Calculated properties

PBEsol on HSE06 geometries predicts that Sc on Si's site next to vanadium (V, which isn't a vacancy) on Si's site in 4H-SiC [P63mc] (4H polytype, charge -1, spin 1/2, on the quasi-cubic site of Si and the quasi-cubic site of Si, about C1 symmetry, nucleus: Si with 4 C at 1.87 to 1.90 Å, 3.05 Å from the atom with the most spin, mean of 2 alike) (remark: the isotropic part lacks core polarization) has an isotropic ²⁹Si hyperfine coupling a of -42.0 MHz and an axial ²⁹Si hyperfine coupling b (A∥ = a + 2b) of -1.56 MHz.

PBEsol on HSE06 geometries predicts that C on Si's site next to Te on Si's site in diamond cubic Si [Fd-3m] (charge +1, spin 1/2, about C3v symmetry, nucleus: Si with 4 Si at 2.35 to 2.36 Å, 8.29 Å from the atom with the most spin, mean of 3 alike) (remark: sensitive to the k-mesh; the isotropic part lacks core polarization) has an isotropic ²⁹Si hyperfine coupling a of -4.05 MHz and an axial ²⁹Si hyperfine coupling b (A∥ = a + 2b) of 0.25 MHz.